First-principles data

We ran optB88-vdW//rev-vdW-DF2 on the elementary step Al(CH<sub>3</sub>)<sub>3</sub>Cl* + TaCl<sub>4</sub>* → Al(CH<sub>3</sub>)<sub>2</sub>Cl* + Ta(CH<sub>3</sub>)Cl<sub>4</sub>* on Al-terminated Al<sub>3</sub>Ta(110) (remark: the same calculation in rev-vdW-DF2 missed its lab check; the program warned about an electronic state) and found that its activation barrier from the separately adsorbed reactants is 1.33 eV.

We ran RPBE//rev-vdW-DF2 on the elementary reaction NH<sub>3</sub>* + Cl* → NH<sub>2</sub>* + HCl* on ε-TaN(10-11) with N termination (remark: freeing the products takes more than this barrier; only an estimate, as no saddle converged; a reactant or product has no intact minimum) and found that its activation barrier from the separately adsorbed reactants is 1.95 eV.

When *CoH(PF<sub>3</sub>)<sub>4</sub> + *H → *Co(PF<sub>3</sub>)<sub>4</sub> + *H<sub>2</sub> on the mixed Al/Co-terminated CoAl(110) surface is calculated with RPBE//rev-vdW-DF2 (remark: only an estimate, as no saddle converged), the activation barrier from the separately adsorbed reactants is 1.08 eV.

We ran RPBE//rev-vdW-DF2 on RuO(C<sub>2</sub>H<sub>5</sub>)F<sub>3</sub>* + H* -> RuOF<sub>3</sub>* + C<sub>2</sub>H<sub>6</sub>* on Ru (0001) (remark: only an estimate, as no saddle converged) and found that its activation barrier from the separately adsorbed reactants is 1.02 eV.

We ran rev-vdW-DF2 on the reaction TiCpCl3* + H* → TiCl3* + CpH* on Al-terminated Al3Ti(110) (remark: this method missed its lab check; the path may rise further; a lower minimum lies just before the saddle; only an estimate, as no saddle converged; the top lies below the separated reactants or products) and found that its activation barrier from the separately adsorbed reactants is -0.09 eV.

We ran optB88-vdW//rev-vdW-DF2 on the Langmuir–Hinshelwood step WO<sub>2</sub>Cl<sub>2</sub>* + AlH<sub>3</sub>* → AlH<sub>3</sub>Cl* + WO<sub>2</sub>Cl* on W(110) (remark: the same calculation in rev-vdW-DF2 missed its lab check; a pose with a barely broken bond is lower) and found that its activation barrier from the separately adsorbed reactants is 1.11 eV.

When the reaction of adsorbed Al(CH<sub>3</sub>CH(CH<sub>2</sub>)CH<sub>3</sub>)2 with adsorbed TiBr<sub>4</sub> to form adsorbed Al(CH<sub>3</sub>CH(CH<sub>2</sub>)CH<sub>3</sub>)2Br and TiBr<sub>3</sub> on the Al-terminated (110) surface of γ-TiAl is calculated with optB88-vdW//rev-vdW-DF2 (remark: the same calculation in rev-vdW-DF2 missed its lab check; the program warned about an electronic state; close to its periodic image, so may depend on the cell's size; a lower minimum lies just before the saddle), the activation barrier from the separately adsorbed reactants is 0.21 eV.

We ran r2SCAN+rVV10//rev-vdW-DF2 on the reaction Ni(acac)* + O* → Ni* + CH3C(O)2CHC(CH3)O* on Ni(111) (acac: acetylacetonate) (remark: the same calculation in rev-vdW-DF2 missed its lab check; only an estimate, as no saddle converged) and found that its activation barrier from the separately adsorbed reactants is 1.74 eV.

When acac* + N<sub>2</sub>H<sub>4</sub>* → Hacac* + NH<sub>2</sub>NH* on Rh(111) (Hacac: acetylacetone (enol), acac: acetylacetonate) is calculated with RPBE//rev-vdW-DF2 (remark: a lower minimum lies just before the saddle), the activation barrier from the separately adsorbed reactants is 0.37 eV.

When the reaction of adsorbed Ni(CH<sub>2</sub>CHCH<sub>2</sub>) with adsorbed H to give adsorbed Ni and adsorbed CH<sub>3</sub>CHCH<sub>2</sub> on the Ni/Si-terminated (111) surface of NiSi is calculated with RPBE//rev-vdW-DF2 (remark: the saddle is only one stage's, and another may be higher; DFT didn't follow the whole path), the activation barrier from the separately adsorbed reactants is 1.19 eV.

When the reaction CCHCHCHCHCC* + O* → CCCHCHCHCC* + OH* on Mo(110) is calculated with r2SCAN+rVV10//rev-vdW-DF2 (remark: the same calculation in rev-vdW-DF2 missed its lab check), the activation barrier from the separately adsorbed reactants is 2.10 eV.

When the reaction Ir(hfac)* + O* → Ir(CF3C(O)CC(CF3)O)* + OH* on Ir(111) (hfac: hexafluoroacetylacetonate) is calculated with optB88-vdW//rev-vdW-DF2 (remark: the same calculation in rev-vdW-DF2 missed its lab check; the barrier may be too low, as DFT didn't follow the whole path), the activation barrier from the separately adsorbed reactants is 1.91 eV.

When the reaction Mo(N(CH3)2)2* + H* → Mo(N(CH3)2)* + HN(CH3)2* on Si-terminated Mo5Si3(110) is calculated with RPBE//rev-vdW-DF2 (remark: the saddle is only one stage's, and another may be higher; DFT didn't follow the whole path), the activation barrier from the separately adsorbed reactants is 0.90 eV.

When the Al(CH<sub>3</sub>)<sub>2</sub> + CuCl → Al(CH<sub>3</sub>)<sub>2</sub>Cl + Cu reaction with all species adsorbed on Al-terminated θ-CuAl<sub>2</sub>(001) is calculated with rev-vdW-DF2 (remark: this method missed its lab check; the saddle is only one stage's, and another may be higher; a lower minimum lies just before the saddle; DFT didn't follow the whole path), the activation barrier from the separately adsorbed reactants is 0.04 eV.

When the reaction of adsorbed H<sub>2</sub> with adsorbed Cl to give adsorbed HCl and adsorbed H on the Si-terminated (110) surface of Mo<sub>3</sub>Si is calculated with r2SCAN+rVV10//rev-vdW-DF2 (remark: the same calculation in rev-vdW-DF2 missed its lab check), the activation barrier from the separately adsorbed reactants is 1.12 eV.

When CH<sub>3</sub>CH<sub>2</sub>OH* + Cl* -> CH<sub>3</sub>CH<sub>2</sub>O* + HCl* on Cu (111) is calculated with RPBE//rev-vdW-DF2 (remark: a lower minimum lies just before the saddle), the activation barrier from the separately adsorbed reactants is 1.15 eV.

When the elementary step WF* + H* → W* + HF* on tetragonal WSi<sub>2</sub>(112) with Si termination is calculated with r2SCAN+rVV10//rev-vdW-DF2 (remark: the same calculation in rev-vdW-DF2 missed its lab check; a much lower path may exist), the activation barrier from the separately adsorbed reactants is 3.41 eV.

When the reaction Ti(CH3CH(CH3)O)4* + H* → Ti(CH3CH(CH3)O)3* + CH3CH(CH3)OH* on Si-terminated C54-TiSi2(111) is calculated with rev-vdW-DF2 (remark: this method missed its lab check; the saddle is only one stage's, and another may be higher; DFT didn't follow the whole path), the activation barrier from the separately adsorbed reactants is 1.72 eV.

When the surface reaction Ru(C2H5)F4* + H* → RuF4* + C2H6* on the Al-terminated RuAl(100) surface is calculated with RPBE//rev-vdW-DF2 (remark: the saddle is only one stage's, and another may be higher; a much lower path may exist; DFT didn't follow the whole path), the activation barrier from the separately adsorbed reactants is 1.39 eV.

When *Ti(NH)F<sub>2</sub> + *H → *Ti(NH)F + *HF on the mixed N/Ti-terminated TiN(100) surface is calculated with optB88-vdW//rev-vdW-DF2 (remark: the same calculation in rev-vdW-DF2 missed its lab check; freeing the products takes more than this barrier; a reactant or product has no intact minimum), the activation barrier from the separately adsorbed reactants is 1.98 eV.